Simulation summary

low-cristobalite SiO$_2$(101) carrying 4.9 single silanol (≡Si–OH) sites per nm², etch step (*O)SnF3 + H2O(g) → *OH + SnF3(OH)(g) (H2O breaking the last Sn-O back bond; once the site has reacted with 2 HF; Sn in place of the reacting Si atom; the site also has a dative bond to *OH), in-plane cell area of 1.63 nm²
functional: r²SCAN+rVV10
remark: other bonds change too; the saddle may be that of another motion
zero-point correction to the activation barrier (from the adsorbed state): -0.02 eV
zero-point correction to the transition-state energy (relative to the separated reactants): 0.11 eV

VSi2 (P6222), randomly placed interstitial O atoms, 12.2 per 100 lattice sites, begun with parallel moments
functional: GGA-PBEsol
remark: the interstitials may not be on their most stable site
density: 4.56 g/cm³
volume change from the perfect crystal with as many sites (uncertain by 0.5 points or more): 9.7 %

hydroxylated (0001) slab of hexagonal La$_2$O$_3$ (OH coverage: 10.0 nm⁻²), surface O atom (bonded to 2 La, and to Al of the adsorbate; accepting an H bond from O; 0.4 Å below the adsorbate-free surface's top heavy atom) beside the adsorbed product of the step O-H* + O-AlMe2* → (O)2AlMe* + CH4 (earlier: AlMe3 monomer binds at O-H and loses Me as CH4), adsorbate coverage of 0.83 per nm²
functional: r²SCAN ΔSCF on r²SCAN+rVV10 geometries
remark: its lab check passed, but had no case like this; one of several forms of this termination; the surface is metastable, as it has a lower form; the product may have lower forms; a little less sure, as it converged slowly
core-level O 1s binding energy (from the vacuum level of the adsorbate-free surface, calibrated to one measured line): 532.59 eV

bare (111)-oriented palladium surface, N atom (bonded to 2 C, and to Pd of the surface) of intact adsorbed pyridine, adsorbate coverage of 0.95 per nm²
functional: r²SCAN ΔSCF on r²SCAN+rVV10 geometries
remark: not checked against measurements
core-level N 1s binding-energy shift (relative to N bonded to 2 C in gaseous pyridine, after adding the adsorbate-free surface's work function): -1.44 eV
initial-state part of the N 1s shift (relative to N bonded to 2 C in gaseous pyridine, after adding the adsorbate-free surface's work function): 1.92 eV
final-state (screening) part of the N 1s shift (relative to N bonded to 2 C in gaseous pyridine, after adding the adsorbate-free surface's work function): -3.36 eV

interstitial Zn near the amorphous-SiO$_2$-on-amorphous-InGaZnO$_4$ interface (model 2), 0.7 Å from interface 1 in a-SiO$_2$, bonded to 4 O for q = +2 and to 4 O for q = 0
functional: HISS
remark: one site in one model; a metastable level in HSE06; includes a wider rearrangement of the stack; the same calculation in HSE06 missed its lab check
transition level above valence band of amorphous InGaZnO4 (+1/0): 2.66 eV

first transition state in aqueous cleavage of the Si-N bond of Si(NHSiH$_3$)F$_2$-NHSiH$_3$ (cluster model of silicon nitride) by HF with HCl, 3 further explicit waters, etchant at 1 mol/L, its parts already together, associative path; at this point: Si-F forms and H transfer
functional: ωB97M-V/SMD//B3LYP-D4
Si-N Wiberg bond order (bond to the leaving group): 0.60
intrinsic atomic orbital charge on the central Si: 1.99 e
intrinsic atomic orbital charge on the leaving N: -0.97 e
Si-F Wiberg bond order (forming bond): 0.06

F-terminated m-HfO$_2$($\bar{1}$11) (18.3 F nm⁻²), surface Hf atom (bonded to 4 F and 4 O; 2.2 Å below the adsorbate-free surface's top heavy atom) beside intact adsorbed H2O, adsorbate coverage of 0.76 per nm²
functional: HSE06 ΔSCF on r²SCAN+rVV10 geometries
remark: its lab check passed, but had no case like this; the surface is metastable, as it has a lower form; a bond of the surface opens; less sure for a transition metal in a compound
core-level Hf 4f7/2 binding-energy shift (relative to the substrate's own line): 1.15 eV

one Sc atom on free-standing monolayer 1H-WSe2 with a vacancy of one W and three of its Se neighbours (cut from the upper face), where it lands from above, in a periodic sheet of 77 atoms
functional: HSE06+rVV10 on r²SCAN+rVV10 geometries
highest filled level relative to the vacuum (on the atom's side): -5.32 eV
lowest empty level relative to the vacuum (on the atom's side): -4.64 eV